Computed values

With r²SCAN, we obtain for a (110)-oriented surface of GaSi64 (gallium silicide) (space group P-43m, #215) (terminated by a half layer of Si, with GaSi16 beneath and, on the other side, terminated by a half layer of Si, with 16 Si and 16 Si beneath) a mean surface energy γ of 1.57 J/m^2 and an average tensile surface stress (τ11 + τ22)/2 of 0.6 N/m.
Calculations on a (100)-oriented surface of Cu2MgO3 (copper magnesium oxide) (space group Pmmn, #59) (Cu2MgO3-terminated, with Cu2MgO3 beneath) with r²SCAN yield a surface energy per unit area of 1.15 J/m^2.